Calculated properties

ωB97M-V//PBE0-D3(BJ) predicts that the gas-phase reaction MoOCl4 + HF → MoOFCl3 + HCl (remark: not checked against measurements) has a ΔH_rxn at 298 K of -17.0 kJ/mol, a reaction free energy at 298 K and 1 bar of -21 kJ/mol, a reaction free energy at 500 K and 1 bar of -24 kJ/mol and a reaction free energy at 700 K and 1 bar of -26 kJ/mol.

transition-state theory on HSE06-D3(BJ)//r²SCAN+rVV10 predicts that the reaction [C4H4N]* + HfCp(NMe2)3 → NMe2* + [C4H4N]Hf(C5H5)(NMe2)2 (HfCp(NMe2)3 = (cyclopentadienyl)tris(dimethylamido)hafnium) at a full inhibitor layer of pyrrole (bound by pyrrole + OH* → C4H4N* + H2O; 3.3 per nm²), less one molecule per cell, on amorphous HfO2 with 6.7 OH per nm² (1.19 nm² cell, gas at 10 Pa) (remark: not checked against measurements; one patch of a glass that a learned potential made; with estimated vibrations) has a k_B T² d ln k_des/dT for the gaseous product at 250 °C of 1.30 eV and a log10 of the rate coefficient for desorption of the gaseous product in s⁻¹ at 250 °C of 7.8.

LAK ΔSCF on r²SCAN geometries predicts that an O atom (of a hydroxyl; neighbours Zn at 2.02 Å (which has 4 O), Zn at 2.27 Å (5 O), In at 2.30 Å (6 O); H at 0.972 Å; 0.97 Å from the defect) at interstitial H (charge -1; as a hydroxyl; nearest metals Zn at 2.5 Å, In at 2.5 Å, Zn at 2.6 Å, Zn at 2.6 Å and In at 2.7 Å) in amorphous multicomponent oxide with In, Ga and Zn cations in a mole ratio of 1:1:4 (remark: a learned potential made the glass; it may ionize in a larger cell; metals trap two of the electrons, and in HSE06 such forms are almost never as stable as charge +1; includes a lasting rearrangement of the glass; without the cell's charged background, about 0.2 eV higher per unit of positive charge) has a ΔE_B(O 1s) with respect to the pristine-film O average of 1.08 eV.

r²SCAN-D4//ωB97X-D3(BJ) gives dissociative electron ionisation of an isolated BH₂(AsH₃) molecule giving neutral BH(AsH₃), H⁺ and 2 outgoing electrons (remark: not checked against measurements; a ground state's spin is unsure; a species has a lower, rearranged form; the neutral has a lower form) a thermodynamic threshold energy at 0 K of 17.71 eV.

RPBE//rev-vdW-DF2 predicts that AlH adspecies on the Al termination of Al₃Ta(110) (remark: the same calculation in rev-vdW-DF2 missed its lab check) has a formation energy using bulk aluminum and the gas-phase H₂ molecule as references of 0.53 eV.

ωB97M-V/SMD//B3LYP-D4 gives the first transition state for Ge-Sn bond cleavage by F⁻ in the GeSn cluster model GeH₂(OH)-SnH₃ in water (3 further explicit waters, etchant at 1 mol/L, direct path with no adduct; at this point: Ge-F forms and Ge-Sn breaks) a Wiberg bond order (WBO) of the germanium–tin bond to the leaving group of 0.49, an intrinsic atomic orbital (IAO) charge on the Ge center of 1.03 e, a partial charge on the leaving tin from intrinsic atomic orbital analysis of 0.03 e and a Wiberg index for the partially formed Ge-F bond of 0.54.

transition-state theory on HSE06-D3(BJ)//r²SCAN+rVV10 gives the reaction SiMe3(NMe2) → SiMe3* + NMe2* (opening one of the surface's Si-O bonds; SiMe3(NMe2) = (dimethylamino)trimethylsilane) on amorphous SiO2 with 4.1 Si-CH3 per nm² (1.45 nm² cell, gas at 10 Pa) (remark: r2SCAN+rVV10 missed its lab check on sticking probabilities; a higher saddle may lie on the way; an unconfirmed saddle; may include the release of crowding strain; one patch of a glass that a learned potential made; the slab may have a lower form; with estimated vibrations) an activation energy for reaction out of the adsorbed state from the Arrhenius equation at 250 °C of 1.68 eV, a log10 of the first-order rate constant for reaction of the adsorbed species, in s⁻¹, at 250 °C of -5.2, a log10 of the rate constant of the reverse reaction in s⁻¹ at 250 °C of 12.3 and a log10 of the forward turnover frequency in s⁻¹ at 250 °C, neglecting the reverse reaction of -12.2.

HSE06 on r²SCAN geometries predicts that an In atom (neighbours O at 2.05, 2.11, 2.21 and 2.27 Å; nearest metal Zn at 2.79 Å; 2.06 Å from the defect) with the most spin in its sphere at an O vacancy (charge +1; the missing O was bonded to 2 In and 2 Zn; nearest metals Zn at 1.7 Å, In at 2.1 Å, Zn at 2.3 Å, In at 2.4 Å and In at 3.8 Å) in amorphous multicomponent oxide with In, Ga and Zn cations in a mole ratio of 3:1:1 (remark: a learned potential made the glass; it may ionize in a larger cell; this form is never the stable one in HSE06) has a s-projected atomic spin population (PAW sphere) of 0.097 electrons, a p-electron spin moment of the atom within its PAW sphere of 0.057 electrons and an on-site d spin population (PAW sphere) of 0.013 electrons.